Simulation summary

formula & case & functional & remark & quadrupole coupling C_Q of ¹⁷O [MHz] \\
\hline
amorphous Ga2O3 & O atom (bonded to 3 Ga at 1.84 to 1.96 Å), defect-free, quenched sample 8 & LAK on r2SCAN geometries & such values missed their lab check; a learned potential made the glass & 2.76 \\
amorphous In-Ga-Zn-O (In:Ga:Zn = 1:3:2) & O atom (bonded to 1 In, 1 Ga and 1 Zn; 2.74 Å from the defect) (the higher in coupling of 2 such) at an O vacancy (charge +2; the missing O was bonded to 2 Ga and 1 Zn; nearest metals Ga at 2.0 Å, Zn at 2.2 Å, Ga at 2.2 Å, Ga at 2.9 Å and Ga at 2.9 Å) & HSE06 on r2SCAN geometries & such values missed their lab check; a learned potential made the glass & 6.56 \\